First-principles data

Calculations on MgTi2C (R3m) with rev-vdW-DF2 (remark: doubtful: it includes the strain energy of another functional's geometry) yield a formation energy from the elements of -0.5 eV/atom.
Calculations on SrCd5P4 (P-3m1) with HSE06 hybrid DFT (remark: doubtful: it includes the strain energy of another functional's geometry) yield a formation energy from the elements of -0.3 eV/atom.
Calculations on SrAl2SnO6 (P4/mmm) with rSCAN yield a formation energy from the elements of -2.6 eV/atom.
With SCAN, we obtain for HfRh6Ga (P4/mmm) (remark: doubtful: it includes the strain energy of another functional's geometry) a formation energy from the elements of -0.6 eV/atom.
With DFT (PBEsol), we obtain for Rb4MoS4 (P-43m) a formation energy from the elements of -0.9 eV/atom.
With vdW-DF, we obtain for La3MnAlS7 (P63) (moments aligned ferromagnetically) (remark: doubtful: it includes the strain energy of another functional's geometry) a formation energy from the elements of -2.0 eV/atom.
With r2SCAN meta-GGA, we obtain for VMnCoNi (Pmmm) (remark: doubtful: it relaxed to a cell whose proportions differ from the given one's by over 8%) a formation energy from the elements of -0.2 eV/atom.
Calculations on SrGe2P2 (R-3m) with rev-vdW-DF2 yield a formation energy from the elements of -0.5 eV/atom.